Calculated properties

compound  space group  method  result
CrTiSe4  P2/m  r2SCAN+rVV10  Cr–Se nearest-neighbor distance 2.51 angstrom; Ti–Se nearest-neighbor distance 2.52 angstrom
hexagonal LaAg2Sn  P6_3/mmc, no. 194  r²SCAN  Ag–Sn nearest-neighbor distance 2.92 angstrom; La–Ag nearest-neighbor distance 3.16 angstrom
tetragonal NaBaAg2Te4  I4mm, no. 107  r2SCAN+rVV10  Ag–Te nearest-neighbor distance 2.84 angstrom; nearest-neighbour Te–Te distance 3.17 angstrom; Na–Te nearest-neighbor distance 3.33 angstrom; Ba–Te nearest-neighbor distance 3.43 angstrom
monoclinic LiPdF4  P2_1/c, no. 14  r²SCAN  Pd–F nearest-neighbor distance 1.94 angstrom; Li–F nearest-neighbor distance 1.98 angstrom
C10H6N4O5Zn  P-1  r2SCAN+rVV10  Zn–O nearest-neighbor distance 1.92 angstrom
NbV14W  Cmmm  r²SCAN  nearest-neighbour V–V distance 2.55 angstrom; Nb–V nearest-neighbor distance 2.65 angstrom; V–W nearest-neighbor distance 2.65 angstrom
trigonal NaSnVCl6  P-31c, no. 163  r2SCAN+U+rVV10  V–Cl nearest-neighbor distance 2.40 angstrom; Na–Cl nearest-neighbor distance 2.71 angstrom; Sn–Cl nearest-neighbor distance 2.84 angstrom
orthorhombic AgAu5Zn6  Cmmm, no. 65  r²SCAN  Au–Zn nearest-neighbor distance 2.68 angstrom; Ag–Zn nearest-neighbor distance 2.74 angstrom
monoclinic SrAgScTe3  C2/m, no. 12  r2SCAN+rVV10  Ag–Te nearest-neighbor distance 2.80 angstrom; Sc–Te nearest-neighbor distance 2.93 angstrom; Sr–Te nearest-neighbor distance 3.25 angstrom
tetragonal CoNi8Sn2S2  I-4m2, no. 119  r²SCAN  Ni–S nearest-neighbor distance 2.21 angstrom; Co–S nearest-neighbor distance 2.24 angstrom; nearest-neighbour Ni–Ni distance 2.58 angstrom; Ni–Sn nearest-neighbor distance 2.59 angstrom
tetragonal W2AlSi  P4mm, no. 99  r²SCAN  W–Si nearest-neighbor distance 2.63 angstrom; Al–Si nearest-neighbor distance 2.66 angstrom; W–Al nearest-neighbor distance 2.68 angstrom
orthorhombic NdCu4P2  Pnnm, no. 58  r²SCAN  Cu–P nearest-neighbor distance 2.29 angstrom; nearest-neighbour Cu–Cu distance 2.38 angstrom; Nd–P nearest-neighbor distance 2.92 angstrom
orthorhombic Y3SiTe2  Immm, no. 71  r2SCAN+rVV10  Y–Si nearest-neighbor distance 2.85 angstrom; Y–Te nearest-neighbor distance 3.03 angstrom
KReF5  C2/c  r²SCAN  Re–F nearest-neighbor distance 1.93 angstrom; K–F nearest-neighbor distance 2.58 angstrom
trigonal ordered Sr1.5Ca0.5ReN3  P-3m1, no. 164  r²SCAN  Re–N nearest-neighbor distance 1.78 angstrom; Ca–N nearest-neighbor distance 2.40 angstrom; Sr–N nearest-neighbor distance 2.60 angstrom
trigonal PdAuGe2  P-3m1, no. 164  r²SCAN  Pd–Ge nearest-neighbor distance 2.59 angstrom; Au–Ge nearest-neighbor distance 2.68 angstrom
trigonal BiFeIrO6  P-31c, no. 163  r2SCAN+U  Ir–O nearest-neighbor distance 1.97 angstrom; Fe–O nearest-neighbor distance 2.08 angstrom; Bi–O nearest-neighbor distance 2.18 angstrom
trigonal ordered W0.25Mo0.75Se0.5S1.5  P3m1, no. 156  r2SCAN+rVV10  Mo–S nearest-neighbor distance 2.41 angstrom; W–S nearest-neighbor distance 2.41 angstrom; Mo–Se nearest-neighbor distance 2.51 angstrom
monoclinic CsHg2Br  P2_1/m, no. 11  r2SCAN+rVV10  nearest-neighbour Hg–Hg distance 3.18 angstrom; Hg–Br nearest-neighbor distance 3.41 angstrom; Cs–Br nearest-neighbor distance 3.49 angstrom
rhombohedral Sc4MgRhCu2  R-3m, no. 166  r²SCAN  Sc–Rh nearest-neighbor distance 2.66 angstrom; Sc–Cu nearest-neighbor distance 2.75 angstrom; Sc–Mg nearest-neighbor distance 2.95 angstrom
Hf3TaC2As2  P3m1  r²SCAN  Ta–C nearest-neighbor distance 2.26 angstrom; Hf–C nearest-neighbor distance 2.31 angstrom; Ta–As nearest-neighbor distance 2.65 angstrom; Hf–As nearest-neighbor distance 2.71 angstrom
K3Bi3MnSe8  R-3m  r2SCAN+rVV10  Mn–Se nearest-neighbor distance 2.56 angstrom; Bi–Se nearest-neighbor distance 2.92 angstrom; K–Se nearest-neighbor distance 3.23 angstrom
tetragonal Ac2HfN2Se2  I4/mmm, no. 139  r²SCAN  Hf–N nearest-neighbor distance 2.18 angstrom; Hf–Se nearest-neighbor distance 2.77 angstrom; Ac–N nearest-neighbor distance 2.84 angstrom
tetragonal La2RuOsP2O2  P-4m2, no. 115  r²SCAN  Os–P nearest-neighbor distance 2.33 angstrom; Ru–P nearest-neighbor distance 2.33 angstrom; La–O nearest-neighbor distance 2.37 angstrom
Rb2CaZn3F12  R-3m  r²SCAN  Zn–F nearest-neighbor distance 1.91 angstrom; Ca–F nearest-neighbor distance 2.29 angstrom; Rb–F nearest-neighbor distance 2.91 angstrom
monoclinic Cr2PaNpO8  C2, no. 5  r2SCAN+U  Cr–O nearest-neighbor distance 1.86 angstrom; Pa–O nearest-neighbor distance 2.13 angstrom; Np–O nearest-neighbor distance 2.22 angstrom
Mn2Ta9S6  P-62m  r²SCAN  Ta–S nearest-neighbor distance 2.43 angstrom; Mn–Ta nearest-neighbor distance 2.49 angstrom
trigonal Sc2PBr2  P-3m1, no. 164  r2SCAN+rVV10  Sc–P nearest-neighbor distance 2.59 angstrom; Sc–Br nearest-neighbor distance 2.77 angstrom
orthorhombic Ag2SbSe2S  Cmc2_1, no. 36  r2SCAN+rVV10  Sb–S nearest-neighbor distance 2.41 angstrom; Ag–S nearest-neighbor distance 2.49 angstrom; Ag–Se nearest-neighbor distance 2.58 angstrom
orthorhombic WCo5Pt6  Cmmm, no. 65  r²SCAN  Co–Pt nearest-neighbor distance 2.65 angstrom; W–Co nearest-neighbor distance 2.68 angstrom
monoclinic Pb3MgNb2O9  Cm, no. 8  r²SCAN  Nb–O nearest-neighbor distance 1.84 angstrom; Mg–O nearest-neighbor distance 2.03 angstrom; Pb–O nearest-neighbor distance 2.36 angstrom
orthorhombic RbBaTaS4  Pnma, no. 62  r2SCAN+rVV10  Ta–S nearest-neighbor distance 2.25 angstrom; Ba–S nearest-neighbor distance 3.22 angstrom; Rb–S nearest-neighbor distance 3.29 angstrom